1. LiNbO3-type ZnTiO3 in R3c, P substituting for O, 1 in 24: HSE lattice constant a 5.140 Å, lattice constant c 13.95 Å, mean distance from the doped site to its 4 nearest neighbours 2.356 Å, change in volume per atom 4.666 %
2. (110) cubic Ba<sub>2</sub>AuP surface in Fm-3m, 13.8 Å thick layer: r²SCAN ionization energy 3.01 eV
3. tetragonal Mg<sub>2</sub>Pt<sub>9</sub>Ag in P4/mmm, Au<sub>Mg</sub> defect, 1-in-8 replacement: HSE density of states within about 0.4 eV of the Fermi level 0.619 states/eV per atom
4. CaFAt, Sb substituting for Ca in a sheet, 1 in 8: HISS (remark: doubtful) electron affinity 4.09 eV
5. (101) tetragonal HfCuGeSi surface in P4/nmm, 10.3 Å thick layer: r²SCAN density of states within about 0.2 eV of the Fermi level 0.412 states/eV per atom
6. La2Ir4GaAs3 in P-4m2, neutral Ir-on-La antisite, 30-atom cell, from the pure elements: r²SCAN formation energy 5.41 eV
7. tetragonal CaInN in P4/nmm: mBEEF density of states within about 0.4 eV of the Fermi level 0.141 states/eV per atom
8. monoclinic Fe<sub>2</sub>Pd<sub>6</sub>Ag in C2/m: GGA-PBEsol longitudinal speed of sound in a polycrystal 4.896 km/s, transverse speed of sound in a polycrystal 2.351 km/s, elastic Debye temperature 324.6 K
9. Ta6Nb in R-3: r²SCAN lattice constant a 12.36 Å, lattice constant c 2.864 Å, density 15.48 g/cm³, mean distance to the nearest neighbour 2.849 Å, shortest distance between two atoms 2.848 Å
10. tetragonal Ba<sub>2</sub>Al<sub>7</sub>Ge in P-4m2, Sn<sub>Al</sub> defect (site 3 of 5), 1-in-28 replacement: r²SCAN+rVV10+SOC density of states within about 0.4 eV of the Fermi level 0.255 states/eV per atom
11. monoclinic Cs<sub>2</sub>KRbTe<sub>4</sub>Se<sub>2</sub> in Cm: optPBE-vdW volume 42.0 Å³ per atom
12. (010) monoclinic In<sub>2</sub>AlF<sub>6</sub> surface in C2/m, 10.8 Å thick layer: r²SCAN mean distance to the nearest neighbour 1.873 Å, distance between the film's outermost nuclei 9.556 Å, shortest distance between two atoms 1.787 Å
13. tetragonal Ru<sub>5</sub>CoAl<sub>6</sub> in P4/mmm, Vac<sub>Ru</sub>[0] defect (site 3 of 3), 24-site supercell, all Δμ = 0 relative to the elemental phases: MS0 (remark: doubtful: it includes the strain energy of another functional's geometry) formation energy 1.71 eV
14. monoclinic RbSbO<sub>2</sub> in C2/c, Vac<sub>Sb</sub>[0] defect, 32-atom supercell: PBE0 theoretical widest gap near the Fermi level 2.424 eV, theoretical gap between filled and empty levels 2.424 eV, net spin moment of the cell 1 μB, largest spin moment on one atom 0.208 μB
15. BaGa in I4/mmm, (100) surface, 14.6 Å film: v2-sregTM density of states within about 0.2 eV of the Fermi level 1.021 states/eV per atom
16. Ca4N2BrI in R-3m, (11-20) surface, 3.7 Å film: HSE surface energy 0.47 J/m²
17. cubic MnAl<sub>12</sub> in Im-3, Cr<sub>Al</sub> defect, 1-in-24 replacement: HSE spin polarisation near the Fermi level -13.71 %, largest spin moment on one atom 3.790 μB
18. orthorhombic KMgTlSiTe<sub>4</sub> in I222, Ag<sub>Mg</sub> defect, 1-in-4 replacement: AM05 (remark: doubtful: the moment doesn't fit the electron count, so bands are partly filled on this k-mesh) net spin moment of the cell 0.515 μB, largest spin moment on one atom 0.050 μB
19. La3FeGa3Ge2 in P31m, neutral H interstitial, 27-atom cell: r²SCAN+rVV10 density of states within about 0.4 eV of the Fermi level 0.409 states/eV per atom, spin polarisation near the Fermi level -0.03 %, net spin moment of the cell 5.304 μB, largest spin moment on one atom 2.299 μB
20. NbMo2N3 in P6322: HSE (remark: doubtful) energy of mixing from MoN and NbN in the P63/mmc structure -8.625 meV/atom
21. (100) tetragonal FePt<sub>2</sub>Ga surface in I4/mmm, 5.8 Å thick layer: SCAN+rVV10 density of states within about 0.2 eV of the Fermi level 0.575 states/eV per atom, spin polarisation near the Fermi level -51.21 %, largest spin moment on one atom 3.363 μB
22. monoclinic CaH<sub>2</sub>PbO<sub>2</sub>Br<sub>2</sub> in Cm, S<sub>O</sub> defect (3-fold site), 1-in-8 replacement: r²SCAN theoretical widest gap near the Fermi level 3.319 eV, theoretical gap between filled and empty levels 3.319 eV
23. (010) monoclinic Ta<sub>3</sub>MoAs<sub>3</sub>P surface in Cm, 6.7 Å thick layer: PET-MAD-S 1.6 (machine-learned potential) surface energy 2.38 J/m²
24. triclinic RhSnS in P-1: HSE12s theoretical widest gap near the Fermi level 0.415 eV, theoretical gap between filled and empty levels 0.415 eV